Crystal & Symmetry & Case & Functional & Result \\
\hline
MgNi2Al & P4/mmm & (110) surface, 4.1 Å slab & HSE06 & electronic DOS in a window of about ±0.2 eV centered on the Fermi energy 0.468 states/eV per atom \\
YRhAl4Ge2 & R-3m & - & PBEsol & min. optical phonon freq. at Γ (imag. as negative) 88.60 cm^-1 \\